DFT results

| crystal | case | method | remark | barrier height from the adsorbed reactant to the transition state [eV] |
|---|---|---|---|---|
| splitting of surface-bound CH3CH2I into surface-bound CH2CH2I and one hydrogen adatom on rhodium (111) precovered with methylcyclopentadienyl at an areal density of 1.9 nm⁻² | in-plane cell area 1.57 nm² | rev-vdW-DF2 | this method missed its lab check on clean surfaces' barriers; only an estimate, as no saddle converged; a reactant or product has no intact minimum; further bonds break past the saddle | 0.94 |